Calculated properties

crystal, symmetry, case, method, absorption coefficient at 589 nm on HSE06's bands [per μm], electronic permittivity by independent particles on HSE06's bands, Abbe number on HSE06's bands
Cu2MgSiS4, Pmn21, wavelength: 589, HSE06 with independent particles, 0, 5.36, 17.4